First-principles data

* Mn2F5 (space group C2/m, monoclinic), transition: Néel: PBE+U fit to orders Curie-Weiss temperature by the fit to orders 234 K, magnon bandwidth by the fit to orders 70 meV, magnon speed by the fit to orders 5.2 km/s [expt.: Mn2F5 (phase not stated): Curie-Weiss temperature = -45 K (magnetic susceptibility)]
* VNbF6 (space group R-3, rhombohedral): r2SCAN+rVV10 calculated least direct gap 0.38 eV
* ZnScAsS (space group P63mc, hexagonal): r2SCAN density 4.39 g/cm³, cohesive energy 4.08 eV/atom
* BaMgAsH (space group P4/nmm): r2SCAN energy of formation -0.99 eV per atom
* IrNiCa (space group P4122, tetragonal): r2SCAN energy of formation -0.42 eV per atom
* ZnAl2S4 (zinc aluminum sulfide) (space group P3m1, trigonal): r2SCAN density 2.98 g/cm³, energy above competing phases 119 meV/atom, cohesive energy 4.01 eV/atom [expt.: ZnAl2S4 (wurtzite, P63mc): density = 2.727 g/cm³ (prepared at 1100 C, X-ray diffraction)]
* ZnCo2Y2Si3 (space group Amm2, orthorhombic): r2SCAN volume 16.2 Å³ per atom
* MnAg2OF4 (space group P4/m, tetragonal): r2SCAN+U density 5.52 g/cm³, energy above competing phases 83 meV/atom
* Na2PdO2 (space group C2/m): r2SCAN+rVV10 energy of formation -1.22 eV per atom
* NbAlCaBaO6 (space group F-43m, cubic): r2SCAN density 5.44 g/cm³, cohesive energy 6.33 eV/atom
* Cr3O8 (space group P-1): PBE+U density 2.64 g/cm³
* CuCsF3 (space group I4/mcm, tetragonal): HSE06 energy of formation -2.29 eV per atom